Simulation summary

Calculations on Hf diffusion in bulk hcp Ru with RPBE (remark: the same calculation in r2SCAN missed its lab check) yield an activation energy including any defect formation of 4.51 eV.